Computed values

| Formula | Space group | Case | Theory | Remark | Result |
|---|---|---|---|---|---|
| Al2NP | R3m, #160 | - | r2SCAN+D3(BJ)-ATM | - | bulk modulus K 125 GPa |
| C7Si | P-43m, #215 | - | PBE | without LO-TO splitting | highest Γ-point phonon frequency 1211 cm⁻¹ |
| Co2Ge2Li2O7 | Ama2, #40 | - | PBE+U | - | E_f -1.9 eV atom⁻¹ |
| Al2As3Ga | P3m1, #156 | constrained to the GaAl2P3 lattice | MACE-MPA-0 (machine-learned potential) | - | lowest Γ-point phonon frequency excluding acoustic modes (imaginary reported as negative) 51.12 cm⁻¹ |
| SrCaNCl | R3m | +1.2% biaxial strain in the (0001) plane | PBE | without LO-TO splitting | highest Γ-point phonon frequency 386 cm⁻¹ |
| ordered Ta0.5Nb0.5C | Fd-3m, #227 | - | MS2 | doubtful: it includes the strain energy of another functional's geometry | energy relative to the R-3m ordering -0.017 meV/atom |
| CoPdSi2 | P21 | on the lattice of CoNiSi2 | PBE | - | average DOS within approximately ±0.2 eV of the Fermi level 0.371 states/eV per atom |
| VReS4 | - | sheet | PBEsol | - | harmonic average of the effective mass of holes over crystal directions 1.850 mₑ |
| ordered ZrS0.5Se1.5 | P3m1, #156 | - | rev-vdW-DF2 | - | average volume per atom 25 Å3/atom |
| ordered Ba0.5Ca0.5HfO3 | P4/mmm, #123 | - | mBJ | - | electron band mass 0.60 mₑ |
| LaScO3 (lanthanum scandate) | P3m1, #156 | - | PBEsol | without LO-TO splitting | highest Γ-point phonon frequency 577 cm⁻¹ |
| AlInN3Y | P3m1, #156 | - | PET-OMat-S (machine-learned potential) | - | lowest Γ-point phonon frequency excluding acoustic modes (imaginary reported as negative) 103.3 cm⁻¹ |